According to ωB97M-V//ωB97X-D3(BJ), O atom loss from gas-phase POBr$_{2}$⁻ to give PBr$_{2}$⁻ (remark: not checked against measurements) has an E$_{diss}$ at 0 K of 6.79 eV.